ordered Si0.5Ge0.5C in P31m
functional: WC
remark: doubtful: it includes the strain energy of another functional's geometry
alloy formation enthalpy from the P-6m2 parent compounds GeC and SiC: -7.260 meV atom⁻¹